DFT results

According to r2SCAN, Y₈Si₁₁ [Imm2, orthorhombic] has a second-order elastic constant C11 of 160 GPa, a second-order elastic constant C12 of 67.5 GPa, a second-order elastic constant C13 of 54.0 GPa, a second-order elastic constant C22 of 183 GPa, a second-order elastic constant C23 of 26.6 GPa and a second-order elastic constant C33 of 180 GPa. According to r2SCAN+rVV10, Ba₃SnAs₄ [Pnma, orthorhombic] has an energy separation ΔE to the next valence band of 0.00 eV. At the r2SCAN level, Ba₂RhAu₃Sn₄ [P4̄m2, tetragonal] shows a R(450 nm) of 47 %, a R(550 nm) of 52 %, a R(633 nm) of 55 % and a R(650 nm) of 56 %. At the r2SCAN level, SrPdPtAl₂ [P4/nmm, tetragonal] shows an ε2 at 0.5 eV excluding the intraband (Drude) term of 93, an ε2 at 0.75 eV excluding the intraband (Drude) term of 53, an ε2 at 1 eV excluding the intraband (Drude) term of 33, an ε2 at 1.25 eV excluding the intraband (Drude) term of 28, an ε2 at 1.5 eV excluding the intraband (Drude) term of 17 and an ε2 at 2 eV excluding the intraband (Drude) term of 11.